First-principles data

r²SCAN run on Ba₄Ag₃Si₂₀ (#218) finished: compression modulus = 77 GPa
r²SCAN run on Lu₄Co₆NiGa (#166) (remark: the magnetic order is undecided) finished: largest site-resolved magnetic moment = 1.65 μ_B, saturation magnetization = 0.00 T, magnitude of the spin polarization at the Fermi level = 0.00 %, energy change from FM to the most stable non-FM ordering = -3.2 meV per magnetic atom